Computed values

Formula & Case & Method & Remark & Lower limit of lg(r_TiN(100)/r_Si$_{3}$N$_{4}$) at 150 °C & Lower limit of lg(r_TiN(100)/r_Si$_{3}$N$_{4}$) at 250 °C & Lower limit of lg(r_TiN(100)/r_Si$_{3}$N$_{4}$) at 350 °C & Upper limit of log10 of the uptake rate on TiN(100) over that on Si$_{3}$N$_{4}$ at 150 °C & Upper limit of log10 of the uptake rate on TiN(100) over that on Si$_{3}$N$_{4}$ at 250 °C & Upper limit of log10 of the uptake rate on TiN(100) over that on Si$_{3}$N$_{4}$ at 350 °C \\
\hline
pristine TiN(100) compared to amorphous Si$_{3}$N$_{4}$ bearing NH$_{2}$ (4.3 nm⁻²) and NH (4.3 nm⁻²) & initial uptake of (1-ethyl-1,4-cyclohexadiene)(ethylbenzene)ruthenium after the inhibitor aniline (100 Pa; a full layer wherever it stays), precursor at 10 Pa & transition-state theory on optB88-vdW//r²SCAN+rVV10 (no better than guessing on published processes) & r2SCAN+rVV10 missed its lab check on sticking probabilities; first steps on ideal surfaces, not a film's selectivity; one patch of a glass that a learned potential made; the limits are for a further step that takes 1 s or no time; the slab has a lower form; this approach missed its lab check on selectivity; uptake on Si3N4 is rough; uptake on TiN(100) is rough & -57.4 & -46.1 & -38.5 & -50.8 & -42.3 & -36.4 \\